gaseous YCl3(PMe3), name: trichloro(trimethylphosphine)yttrium by ωB97M-V//ωB97X-D3(BJ) → Y 4d component of the MO hosting the attached electron after geometry relaxation of the anion 41 %, Y 5s component of the MO hosting the attached electron after geometry relaxation of the anion 26 %, fraction of the excess-electron orbital not spanned by the occupied free-atom shells at the anion equilibrium geometry 21 %, root-mean-square radius of the excess electron's orbital at the optimized anion geometry 2.3 Å